Simulation summary

| Compound | Symmetry | System | Functional | Remark | Result |
|---|---|---|---|---|---|
| Sr2TiRuO6 | P4/mmm | - | TPSS | - | DOS within ~0.4 eV of E_F 0.371 states/eV per atom |
| B20 nickel monosilicide | - | - | optB86b-vdW | - | DOS within ~0.4 eV of E_F 0.356 states/eV per atom |
| PtHg4 | Im-3m | - | GGA-PBEsol | - | DOS within ~0.4 eV of E_F 0.197 states/eV per atom |
| ordered Sc0.25In0.5Al0.125Ga0.125N | Amm2 | - | GGA-PBE | doubtful | harmonic mean of the directional hole effective masses 0.763 m_0 |
| beta-AlGaO3 | C2/m | - | GGA-PBE | - | lattice parameter along the a axis 12.28 Å; cell length b 3.026 Å; lattice parameter c 5.765 Å; ∠(a, c) of the conventional cell 103.3 ° |
| WTeS | C2/m | isolated sheet, 1 layer | PBE+D3(BJ) | - | CBM effective mass 0.61 m_0 |
| MnFePt6 | Fm-3m | - | r²SCAN | not the ground state | DOS within ~0.4 eV of E_F 0.684 states/eV per atom; spin polarization P close to the Fermi level -3.30 %; maximum atom-resolved spin moment 4.081 μ_B |
| Y2SiGeO7 | Cm | - | GGA-PBEsol | - | CBM effective mass 0.47 m_0 |
| Cd2ZnSTe2 | Cm | - | GGA-PBE | - | shortest interatomic distance 2.349 Å |
| Ba3GaN3 (0001) surface | P63/m | 8.5 Å film | GGA-PBEsol | - | valence band maximum below the vacuum level 2.96 eV |
| In6AsSb5 | P3m1 | tin on the antimony site (site 4 of 5), 20% Sn | PBEsol+D3(BJ) | - | calculated HOMO-LUMO energy gap ΔE_HL 0.000 eV |
| orthorhombic nickel monogermanide (100) surface | Pnma | 10.7 Å film | GGA-PBE | - | work function 4.43 eV |